Computed values

With MS2, we obtain for VFeLa2S6 (Fm-3m, #225) a magnetic moment per atom of 0.10 μB per atom.

Calculations on Al5In3As8 (P3m1, #156) with r2SCAN meta-GGA yield a CBM effective mass of 0.10 mₑ.